With HSE06+D3, we obtain for LaFClI in R3m (+1.5% biaxial strain in the (0001) plane, other dimensions held) a lowest optical phonon at the zone centre (negative if imaginary) of 76.14 cm⁻¹.

Calculations on cubic Ag-Ga compound Ag3Ga in Pm-3m (+1.6% (111) biaxial strain) with DFT (PBEsol) yield a lowest optical phonon at the zone centre (negative if imaginary) of 82.52 cm⁻¹.

Calculations on tetragonal Mg-Y compound Mg2Y in I4/mmm with DFT (PBEsol) yield a lowest optical phonon at the zone centre (negative if imaginary) of 155.8 cm⁻¹, a resistivity from phonons at 300 K (in the basal plane) of 20.02 μΩ cm, a resistivity from phonons at 300 K (along c) of 30.55 μΩ cm, an electron-phonon coupling constant λ of 0.412 and an electrons' mean free path at 300 K of 5.563 nm.

With PET-OMAD-S (machine-learned potential), we obtain for tetragonal Ir-Ga-Al compound Ir3Ga2Al in P4/mmm a lowest optical phonon at the zone centre (negative if imaginary) of 72.32 cm⁻¹.

Calculations on TiMo3 in Immm with HSE03 yield a lowest optical phonon at the zone centre (negative if imaginary) of 186.1 cm⁻¹.

With DFT-LDA, we obtain for orthorhombic S in Cmcm (P = 8 GPa) a lowest optical phonon at the zone centre (negative if imaginary) of 116.4 cm⁻¹.

Calculations on rhombohedral ZrSHCl in R3m (uniaxial [1-100] strain of +2.4%, laterally clamped) with r2SCAN+D3(BJ) yield a lowest optical phonon at the zone centre (negative if imaginary) of 177.4 cm⁻¹.

Calculations on CaZnGa3 in I-4m2 with BEEF-vdW yield a lowest optical phonon at the zone centre (negative if imaginary) of 42.80 cm⁻¹.

Calculations on cubic Ta-Cu compound TaCu3 in Pm-3m with DFT (PBEsol) yield a lowest optical phonon at the zone centre (negative if imaginary) of 109.8 cm⁻¹.

Calculations on MnFe2Co3 in P4/mmm (-1.2% biaxial strain in the (110) plane) with MACE-MPA-0 (machine-learned potential) yield a lowest optical phonon at the zone centre (negative if imaginary) of 142.7 cm⁻¹.

Calculations on tetragonal V-Cr compound V3Cr in P4/mmm (using the Ta3Cr cell parameters) with DFT (PBEsol) yield a lowest optical phonon at the zone centre (negative if imaginary) of 106.6 cm⁻¹.

Calculations on orthorhombic GaInNAs in Pmn2_1 (biaxially strained by -3% in the (001) plane, cell otherwise fixed) with DFT (PBEsol) yield a lowest optical phonon at the zone centre (negative if imaginary) of 59.83 cm⁻¹.